Calculations on the gas-phase reaction Zr(NHtBu)(NMe2)3 → Zr(NH2)(NMe2)3 + Me2C=CH2 with transition-state theory on r2SCAN-D4//PBE0-D3(BJ) (remark: not checked against measurements) yield a log10 k∞ (s⁻¹) at 200 °C of -17.0, a log10 k∞ (s⁻¹) at 300 °C of -11.7 and a log10 k∞ (s⁻¹) at 400 °C of -8.0.
Calculations on the gas-phase reaction Si(nPr)4 → SiH(nPr)3 + propene with transition-state theory on CCSD(T)//PBE0-D3(BJ) (remark: not checked against measurements) yield a log10 k∞ (s⁻¹) at 200 °C of -25.4, a log10 k∞ (s⁻¹) at 300 °C of -18.6 and a log10 k∞ (s⁻¹) at 400 °C of -13.7.
Calculations on the gas-phase reaction SiH3(OMe) → SiH4 + HCHO with transition-state theory on r2SCAN-D4//PBE0-D3(BJ) (remark: not checked against measurements) yield a log10 k∞ (s⁻¹) at 200 °C of -19.9, a log10 k∞ (s⁻¹) at 300 °C of -14.2 and a log10 k∞ (s⁻¹) at 400 °C of -10.1.
With transition-state theory on ωB97M(2)//PBE0-D3(BJ), we obtain for the gas-phase reaction SnH3Br → SnH2 + HBr (remark: not checked against measurements) a log10 k∞ (s⁻¹) at 200 °C of -8.6, a log10 k∞ (s⁻¹) at 300 °C of -4.6 and a log10 k∞ (s⁻¹) at 400 °C of -1.8.
With transition-state theory on CCSD(T)//PBE0-D3(BJ), we obtain for the gas-phase reaction SbH2(OMe) → SbH3 + HCHO (remark: not checked against measurements) a log10 k∞ (s⁻¹) at 200 °C of -14.0, a log10 k∞ (s⁻¹) at 300 °C of -9.3 and a log10 k∞ (s⁻¹) at 400 °C of -5.9.
With transition-state theory on CCSD(T)//PBE0-D3(BJ), we obtain for the gas-phase reaction SiMe3(tBu) → SiHMe3 + Me2C=CH2 (remark: not checked against measurements) a log10 k∞ (s⁻¹) at 200 °C of -28.7, a log10 k∞ (s⁻¹) at 300 °C of -21.3 and a log10 k∞ (s⁻¹) at 400 °C of -16.1.
With transition-state theory on ωB97M(2)//PBE0-D3(BJ), we obtain for the gas-phase reaction Si(NEtMe)(OMe)3 → Si(NHMe)(OMe)3 + C2H4 (remark: not checked against measurements) a log10 k∞ (s⁻¹) at 200 °C of -19.1, a log10 k∞ (s⁻¹) at 300 °C of -13.4 and a log10 k∞ (s⁻¹) at 400 °C of -9.4.
With transition-state theory on CCSD(T)//PBE0-D3(BJ), we obtain for the gas-phase reaction As(OiPr)3 → As(OH)(OiPr)2 + propene (remark: not checked against measurements) a log10 k∞ (s⁻¹) at 200 °C of -13.8, a log10 k∞ (s⁻¹) at 300 °C of -9.0 and a log10 k∞ (s⁻¹) at 400 °C of -5.5.